β-Ga2O3 [C2/m], Hf on Ga's site next to interstitial O, in its lowest form at each charge
functional: DD-r2SCAN
remark: not checked against measurements
relaxation volume of the defect with charge -1, electron chemical potential at the VBM: 18.0 Å³
charge-state -1 relaxation volume, Fermi level pinned to the conduction band edge: 10.8 Å³
dE_f/dε_∥ ((001) biaxial strain, tension positive, charge state -1, E_F = E_VBM): -328 meV/%
strain sensitivity of the charged-state formation energy at the VBM, q = -1, uniaxial tensile stress along [100], signed per unit tensile strain: -54 meV/%

gaseous W(NtBu)2(NMe2), name: bis(tert-butylimido)(dimethylamido)tungsten
functional: binary-encounter-Bethe (BEB) theory on G0W0 levels//ωB97X-D3(BJ)
remark: not checked against measurements
maximum total EI cross section: 43.3 Å²
electron energy at which the ionization cross section peaks: 72 eV

diamond cubic Si, S_{Si}-In_{Si} complex, total magnetization (μB): 0 for q = +1, 1 for q = 0
functional: DD-r2SCAN
(+1/0) defect level above the top of the valence band: 0.88 eV
(+1/0) defect level below the bottom of the conduction band: 0.26 eV

MoCl5* + SiCl3* → MoCl4* + SiCl4* on Si-terminated h-MoSi2(10-11)
functional: RPBE//rev-vdW-DF2
remark: the surface itself rearranges; further bonds break past the saddle
activation barrier with respect to the separately adsorbed reactants: 1.07 eV

monoclinic O2Zr, F_{i}-Nb_{Zr} complex, charge -2, spin 1, about C1 symmetry, nucleus: Zr with 7 O at 2.03 to 2.30 Å, 3.39 Å from the atom with the most spin
functional: hybrid DFT (HSE06)
remark: not checked against measurements; the sign means little, as η is near 1
quadrupole interaction constant eQV_zz/h for zirconium-91: 34.4 MHz
quadrupolar asymmetry parameter η_Q: 0.93

ZnO:I (P6₃mc) with [I] = 5.9×10²⁰ cm⁻³ (1.39% of O sites), neutral dopants in a periodic supercell, undoped r2SCAN lattice parameters, without SOC
functional: TASK on r2SCAN geometries
remark: not checked against measurements
folding-corrected band slope dE/dk at the Fermi surface relative to the undoped band's: 1
spectral weight of the band crossing E_F after unfolding: 97 %
I-projected weight of the band at E_F: 0.8 %
projected weight of the undoped band on the atom to be replaced, at the Fermi surface: 0.7 %

ordered Hf0.5Zr0.5O2 [Pc, No. 7], Ti_{Hf}-Al_{Hf} complex, chemically ordered alloy, most stable configuration at every charge state
functional: DD-r2SCAN
remark: the supercell may bias an open shell's anisotropy; not checked against measurements
dE_f/dε_∥ ((001) biaxial strain, tension positive, charge state -2, E_F = E_VBM): -13 meV/%
strain sensitivity of the charged-state formation energy at the VBM, q = -2, uniaxial tensile stress along [100], signed per unit tensile strain: -10 meV/%

thermal ALD of ZrAl3 on Al-terminated D023-ZrAl3(110) from ZrI4, then Al(N(CH3)2)3, then H2, doses: 10 Pa for 2 s then 100 Pa for 10 s then 100 Pa for 10 s, with 5 s purges
functional: a mean-field microkinetic model on optB88-vdW//rev-vdW-DF2 (worse than guessing on published processes)
remark: this model missed its lab check; saturation is unsure, as dense layers rebuild the surface; self-limited growth, with solid C favoured; the amount may depend on the film's assumed reach
net GPC (Al, 400 °C): 7.2 atoms/nm²
net GPC (Zr, 400 °C): 2.4 atoms/nm²

β-Si3N4(0001) with NH2 and NH coverages of 6.0 and 6.0 nm⁻², band of the symmetric Ru-C stretch of C bonded to O and Ru (one mode per cell) at the reacting site after the step Ru(chd)(CO)3 → Ru(chd)(CO)2* + CO (chd = 1,3-cyclohexadiene), computational cell 1.5 nm² in area
functional: rev-vdW-DF2
remark: not checked against measurements; the product may have lower forms; less sure, as it couples to atoms that were held
infrared intensity per cell for polarization perpendicular to the surface: 0.3 km/mol

SiH2Cl2 on Ni/Si-terminated NiSi(111) with 7.8 preadsorbed Ni atoms/nm², slab area 1.16 × 10⁻¹⁴ cm² per cell
functional: optB88-vdW//rev-vdW-DF2
remark: the same calculation in rev-vdW-DF2 missed its lab check on clean surfaces; a pose with a barely broken bond is lower; an adsorbed state may be short-lived; it may split as it lands; it binds differently on the clean surface
E_ads − E_ads(clean surface), positive if weaker: -1.22 eV

2H-phase MoTe2 (P63/mmc) with 4.17% Nb-for-Mo substitution (dopant concentration 5.4×10²⁰ cm⁻³), bulk layered host, neutral dopant superlattice, pristine r2SCAN+rVV10 lattice constants, dopant site symmetry -6m2
functional: r2SCAN+rVV10
remark: not checked against measurements
average bond length around Nb: 2.767 angstrom
displacement of the Nb atom from its ideal lattice site: 0.00 angstrom
average first-nearest-neighbor (1NN) distance at the host site prior to substitution: 2.722 angstrom

the aqueous cleavage of the W-O bond of WO2(OH)-OWO2OH (a cluster model of WO3) by HF2⁻, 3 further explicit waters, etchant at 1 mol/L, a path on which the metal first binds the new group
functional: ωB97M-V/SMD//B3LYP-D4
remark: this method missed its lab check; includes the metal's uptake of water; the metal may hold too few waters; forms with a further bridge, which can be much lower, were left out
Gibbs energy ΔG of the post-reactive complex relative to the reactants at infinite separation (25 °C): -82.8 kJ/mol

wurtzite ZnO, clean (10-10) surface, ordered monolayer of the carboxylic acid C13H10O2 (R-COOH → RCOO* + H*, R = biphenyl-4-yl, H* on a surface anion), molecules packed at 2.98 per nm², 1 to a cell
functional: r2SCAN+rVV10 on rev-vdW-DF2 geometries
remark: this kind of calculation missed its lab check; such changes were mostly too negative
ΔWF upon coating (vacuum-level offset, band bending not included): -1.06 eV

ring-opening step cyclo[C(CH3)(NCH3)N(CH3)SiH]* -> SiHC(CH3)(NCH3)2* on the Ni(111) surface
functional: harmonic transition-state theory on r2SCAN+rVV10//rev-vdW-DF2
remark: the same calculation in rev-vdW-DF2 missed its lab check on barriers; only an estimate, as no saddle converged; further bonds break past the saddle
log₁₀ of the forward rate constant k_f (s⁻¹) at 200 °C: -6.7
log₁₀ of the forward rate constant k_f (s⁻¹) at 300 °C: -3.3
log₁₀ of the forward rate constant k_f (s⁻¹) at 400 °C: -0.9
log10 k_r (s⁻¹) for the reverse reaction at 300 °C: 2.9

bare rutile TiO2(110), ordered monolayer of the thiol C12H10S (R-SH → RS* + H*, R = biphenyl-4-yl, H* on a surface anion), molecules packed at 3.49 per nm², 2 to a cell
functional: BEEF-vdW on rev-vdW-DF2 geometries
remark: not checked against measurements; sensitive to the slab's thickness
grafting energy per molecule from the vapour onto the ungrafted surface (favourable when negative): -0.70 eV

wurtzite GaN, In_{Ga}-Fe_{Ga} complex, charge 0, spin 5/2, about Cs symmetry, nucleus: Ga with 4 N at 1.94 to 1.95 Å, 3.15 Å from the atom with the most spin, mean of 2 alike
functional: r2SCAN on HSE06 geometries
e²qQ/h for ⁶⁹Ga: 3.30 MHz
site spin magnetisation (Voronoi-cell integration): 0.009 electrons

C5H5 adsorbate layer on the rhodium (100) surface, slab area 1.16 × 10⁻¹⁴ cm² per cell
functional: r2SCAN+rVV10//rev-vdW-DF2
remark: not checked against measurements; a forced packing, past saturation
mean formation energy per adsorbate at 4.3 per nm², against CH4(g) and H2(g): 4.94 eV

gas-phase ion-pair formation e⁻ + MoCl5(py) → MoCl5⁻ + pyridine⁺ + e⁻, py: pyridine
functional: r2SCAN-D4//ωB97X-D3(BJ)
remark: not checked against measurements
minimum energy thermochemically required for the reaction at 0 K: 6.04 eV

gas-phase addition MoO2(acac)2 + BCl3 → MoO(BCl2O)(acac)2Cl, acac: acetylacetonate
functional: ωB97X-D3(BJ)
molar entropy of the transition structure for elementary step 1 of 2 on the singlet PES relative to the separated reactants (298 K, 1 bar): -192.8 J/(mol K)
ΔZPE‡ relative to separated reactants (singlet path, step 1 of 2): 3.8 kJ/mol

4H-CSi, Mg_{Si}-B_{C} complex, 4H polytype, charge 0, spin 1/2, on the hexagonal site of Si and the quasi-cubic site of C, about C1 symmetry, nucleus: Si with 4 C at 1.86 to 1.89 Å, 1.86 Å from the atom with the most spin, the lower in isotropic coupling's size of 2 such
functional: hybrid DFT (HSE06)
remark: this charge is never the stable one; the isotropic part lacks core polarization
²⁹Si HFC A_xx (principal value of smallest magnitude): 25.4 MHz
middle principal silicon-29 HFC value by magnitude: 25.5 MHz
largest-magnitude principal value of the ²⁹Si hyperfine tensor: 26.9 MHz

the reaction Al(CH3)F* → AlF* + CH3* on Al/Ru-terminated RuAl(110)
functional: harmonic transition-state theory on rev-vdW-DF2
remark: this method missed its lab check on barriers; no saddle, as the path falls straight to the products
log₁₀ of the forward rate constant k_f (s⁻¹) at 200 °C: 12.3
log₁₀ of the forward rate constant k_f (s⁻¹) at 300 °C: 12.3
log₁₀ of the forward rate constant k_f (s⁻¹) at 400 °C: 12.3
log10(k_rev/s⁻¹) at 300 °C, per site at unit coverages: 10.3

rhombohedral GaInO4Zn [R3m, No. 160], Ba_{In}, ordered model, q = -1
functional: DFT (PBEsol)
remark: its small supercell probably lowers the symmetry
barium–oxygen distance for the 3 closest oxygen neighbors: 2.47 angstrom
Ba–O stretching force constant for the 3 nearest O neighbors: 4.7 eV/Å²
d(Ba–O) for the 4th nearest O atom: 2.58 angstrom
spring constant along the line from barium to the 4th closest oxygen atom: 2.7 eV/Å²
5th to 6th shortest Ba–O interatomic distance: 2.59 angstrom
Ba–O stretching force constant for the 5th to 6th nearest O atoms: 2.5 eV/Å²

cation-deficient wurtzite Zn0.67Mg0.33O with 4.17% of cation sites vacant to compensate Ga on 8.33% of cation sites, σ = 0, Zn26Mg16Ga4O48 SQS (one configuration), lowest path found for P reversal of 48 f.u., no constraint on the path
functional: DFT (r2SCAN)
remark: not checked against measurements
polarisation switching barrier: 17.8 meV per formula unit

missing O atom with 2 H atoms added, near the boundary of amorphous SiO2 on amorphous InGaZnO4, within non-crystalline InGaZnO4, 6.3 Å from interface no. 2
functional: DFT (r2SCAN)
remark: one site in one model; one charge is only metastable; the glass itself may hold the carrier; the passivant doesn't stay bonded at the defect; includes a wider rearrangement of the stack; an unsure charge correction; its depth differs with its charge; the same calculation in HSE06 missed its lab check
(+4/+2) charge transition level above the a-InGaZnO4 VBM: 1.84 eV